DFT results

## Zn2Si2PAs3 (C2, monoclinic), substitutional gallium on the silicon site, 1 in every 12 substituted
PBEsol results
theoretical width of the largest electronic gap close to EF: 1.030 eV
theoretical ε(lowest unoccupied) − ε(highest occupied): 0.000 eV

## PtS (P42/m, tetragonal)
DSH results
theoretical width of the largest electronic gap close to EF: 1.219 eV
theoretical ε(lowest unoccupied) − ε(highest occupied): 1.219 eV
lab value: PtS (P42/mmc): band gap = 0.64 eV (thermal gap)